Calculations on orthorhombic YSn2 (space group Cmcm, #63) with r2SCAN yield a pressure shift rate of the highest-frequency vibrational mode of 4.5 cm-1/GPa, a Grüneisen parameter γi of the highest-wavenumber mode of 1.48, a minimum of −∂ln ωi/∂ln V over modes with ωi ≥ 50 cm-1 of 1.2 and a bulk modulus of elasticity of 61 GPa.
Calculations on oP10-chromium tetraboride with r2SCAN yield a thermal expansion coefficient along the a axis at room temperature of 6.3 ppm/K, an axial thermal expansivity (1/b)(db/dT) at room temperature of 3.3 ppm/K and a coefficient of thermal expansion (CTE) in the c direction at room temperature of 5.7 ppm/K.
With r²SCAN+rVV10, we obtain for orthorhombic SiSeS (space group Ima2, #46) (T = 300 K) a percentage ratio of third-order to harmonic forces under classical thermal sampling of 16, a four-phonon percentage of the total scattering rate of heat-carrying phonons of 25 and a Wigner coherence term as a percentage of total κL of 2.
Calculations on rhombohedral Zr3O (space group R32, #155) with r2SCAN yield a direction-averaged coefficient of linear thermal expansion (CLTE) at room temperature of 7.1 ppm/K, a mean CLTE, 300 K to 1000 K of 8.0 ppm/K, a mean linear CTE at room temperature (full QHA) of 7.3 ppm/K, an electronic contribution to the CTE of 0.1 ppm/K, an average Gruneisen parameter at room temperature of 1.42 and a (∂P/∂T)_V at room temperature of 2.9 MPa/K.
Calculations on PbSn(PO4)2 (space group P21/c) with r2SCAN yield a highest polar LO phonon frequency of 1198 1/cm.
With r2SCAN, we obtain for Pb2ZrTiO6 (space group R3m) (remark: has imaginary modes; without LO-TO splitting) a highest phonon wavenumber at q = 0 (without LO–TO splitting) of 802 1/cm.
With r²SCAN + SOC, we obtain for electron carriers in rhombohedral Bi2MgSnO6 (space group R3, #146) a Seebeck coefficient S at room temperature and doping concentration 1e+18 cm⁻³ of -576 μV/K, a Seebeck coefficient S at room temperature and doping concentration 1e+19 cm⁻³ of -379 μV/K, a Seebeck coefficient S at room temperature and doping concentration 1e+20 cm⁻³ of -193 μV/K and a Seebeck coefficient S at room temperature and doping concentration 1e+21 cm⁻³ of -58 μV/K.
With r2SCAN, we obtain for triclinic CuAl3Se5 (space group P1, #1) (T = 300 K) a phonon thermal conductivity (κph) of 5.5 W/(m K), an isotopically pure lattice thermal conductivity of 5.5 W/(m K), a κ_lat (grain size 100 nm) of 2.4 W/(m K), a phonon thermal diffusivity of 3.4 mm²/s, an isochoric volumetric heat capacity of 1.61 MJ/(m³ K) and a heat-capacity-weighted anharmonic linewidth-to-frequency ratio in percent of 1.6.
With r2SCAN, we obtain for CuZn2F8 (space group C2/m) a per-axis rms displacement of Cu atoms from equilibrium at 0 K of 0.038 Å, a per-axis rms displacement of Zn atoms from equilibrium at 0 K of 0.045 Å and a per-axis rms displacement of F atoms from equilibrium at 0 K of 0.064 Å.
Calculations on trigonal Ca2MgS3 (space group P-3m1, #164) with r2SCAN yield a per-axis rms displacement of Ca atoms from equilibrium at 298 K of 0.087 Å, a per-axis rms displacement of Mg atoms from equilibrium at 298 K of 0.105 Å and a per-axis rms displacement of S atoms from equilibrium at 298 K of 0.085 Å.
With HSE06 + SOC, we obtain for hole carriers in orthorhombic strontium diazide (Sr(N3)2) (space group Fddd, #70) (remark: The holes are so heavy that they may hop rather than move in bands, which the calculation assumes) a Seebeck coefficient S at room temperature and doping concentration 1e+18 cm⁻³ of 781 μV/K, a Seebeck coefficient S at room temperature and doping concentration 1e+19 cm⁻³ of 583 μV/K, a Seebeck coefficient S at room temperature and doping concentration 1e+20 cm⁻³ of 384 μV/K and a Seebeck coefficient S at room temperature and doping concentration 1e+21 cm⁻³ of 185 μV/K.
With r²SCAN + SOC, we obtain for monoclinic Cu2In2SiS6 (space group Cc, #9) (remark: The undoped crystal's own electrons and holes change the coefficient by 10 μV/K or more up to 10¹⁸ per cm³ at 600 K and up to 10¹⁹ at 900 K, and the second set's often at heavier doping and lower temperature too. Those values, of which some even have their sign reversed, hang on the gap, and on giving electrons and holes the same relaxation time. r2SCAN usually makes a gap too narrow. HSE06 gives these bands a gap of 1.69 eV) an intrinsic S(600 K) along the σ_max axis of -614 μV/K, an intrinsic S(900 K) along the σ_max axis of -422 μV/K, an intrinsic S at T = 600 K along the principal axis with the second-largest σ of -492 μV/K, an intrinsic S at T = 900 K along the principal axis with the second-largest σ of -400 μV/K, a 600 K undoped thermopower along the axis of third-highest σ of -570 μV/K and a 900 K undoped thermopower along the axis of third-highest σ of -347 μV/K.